Crystal; Symmetry; Functional; Remark; Energy of mixing from WAlO4 and WInO4 in the Pmmm structure [meV/atom]
ordered WAl₀.₅In₀.₅O₄; Pmmm; r2SCAN meta-GGA; doubtful: the cell and its end members may not have kept one structure; 30.88